Q: What does r2SCAN meta-GGA give for the point defect $\mathrm{Vac_{Fe}}^{0}$ in tetragonal As2 Ba1 Fe1 Mn1 (space group I$\bar{4}$m2, #119) (25-atom cell, μ$_{i}$ = μ$_{i}$(pure element)) (remark: doubtful)?
A: The ΔE$_{f}$ is 0.11 eV.

Task: estimate the SevenNet-0 (machine-learned potential) result for the point defect $\mathrm{Vac_{O}}^{0}$ (next to 5 Mg and 1 Zn) in orthorhombic Cd1 Mg6 O8 Zn1 (space group Cmmm, #65) (32-atom cell, μ$_{i}$ = μ$_{i}$(pure element)).
Answer: ΔE$_{f}$ 6.48 eV

Q: What does HSE03 give for a 2D sheet of rhombohedral Cr1 S8 Sb3 (space group R$\bar{3}$m, #166) (2 monolayers) (remark: doubtful: this k-mesh is coarse for a metal)?
A: The vacuum work function is 5.53 eV.

Q: What does BEEF-vdW give for the point defect $\mathrm{Vac_{Ga}}^{0}$ (5-fold site) in tetragonal Ag1 Cu4 Ga3 Y2 (space group P$\bar{4}$m2, #115) (30-atom cell, μ$_{i}$ = μ$_{i}$(pure element)) (remark: doubtful: it includes the strain energy of another functional's geometry)?
A: The ΔE$_{f}$ is 0.50 eV.

Task: estimate the HSE06 hybrid DFT result for the (110) surface of tetragonal Ge1 O4 Zr1 (space group I4$_{1}$/amd, #141) (7.1-Å-thick slab).
Answer: calculated bandgap 5.19 eV

Q: What does DFT-LDA give for tetragonal Ge1 Hg1 K2 Se4 (space group I$\bar{4}$2m, #121) (remark: doubtful)?
A: The harmonic mean of the directional hole effective masses is 1.030 m_0.

Task: estimate the r2SCAN meta-GGA result for RhPt8Al2 (space group C2/m).
Answer: electronic DOS in a window of about ±0.4 eV centered on the Fermi energy 0.775 states/eV per atom

Q: What does WC give for Y substituting for In (6-fold site) in Ni2In3 (space group P-3m1) (11.1% Y)?
A: The electronic DOS in a window of about ±0.4 eV centered on the Fermi energy is 0.374 states/eV per atom.

Q: What does HSE06 hybrid DFT give for orthorhombic Au4 Bi4 O4 S1 Se3 (space group Imm2, #44)?
A: The calculated bandgap is 0.40 eV.

Q: What does HSE06+D3(BJ) give for the point defect $\mathrm{In_{Ga}}^{0}$ (site 2 of 3) in trigonal Ga3 In3 Se5 Te1 (space group P3m1, #156) (48-atom supercell)?
A: The calculated width of the largest electronic gap close to E$_{F}$ is 1.091 eV and the calculated HOMO-LUMO gap is 1.091 eV.

Q: What does HSE06 hybrid DFT give for Ca3HfTi2Ir3Ga3 (space group Imm2)?
A: The harmonic mean of the directional hole effective masses is 0.768 m_0, the isotropic shear modulus μ (Hill approximation) is 54.25 GPa, the Young's modulus (Voigt–Reuss–Hill average) is 143.5 GPa, the energy of mixing ΔE$_{mix}$ (reference states: CaTiIrGa and CaHfIrGa, both in space group F$\bar{4}$3m) is 0.054 meV per atom, the Poisson's ratio (Voigt–Reuss–Hill average) is 0.322 and the longitudinal wave speed c$_{L}$ in a polycrystal is 4.630 km s⁻¹.

Task: estimate the r2SCAN meta-GGA result for the point defect $\mathrm{Pt_{Hg}}$ in beta-HgS (space group F$\bar{4}$3m, #216) (1 out of 16).
Answer: a 5.901 Å, average nearest-neighbor distance at the 4-coordinate dopant site 2.357 Å and relative change in volume per atom -1.370 %

Q: What does DFT (PBEsol) give for the (100) surface of MgLa2SiO6 (space group I4/m) (8.0 Å film)?
A: The electron affinity is 2.36 eV.

Q: What does r2SCAN meta-GGA give for the point defect $\mathrm{Sn_{Nb}}$ in rhombohedral Nb1 O1 Sc3 (space group R$\bar{3}$m, #166) (1 out of 7)?
A: The substitution energy is -3.45 eV.

Q: What does BLYP give for a slab cut parallel to the (10$\bar{1}$0) plane of Mn1 Ni5 (film thickness ca. 7 Å, Miller–Bravais indices {11-20} in the underlying hexagonal lattice)?
A: The calculated bandgap is 0.00 eV.

Q: What does r2SCAN+SOC give for the point defect $\mathrm{In_{Si}}$ in CsCl-type FeSi (1 out of 16) (remark: doubtful: the average over energy may be far from the value at the Fermi level itself, and can even change the other way)?
A: The electronic DOS in a window of about ±0.4 eV centered on the Fermi energy is 0.194 states/eV per atom.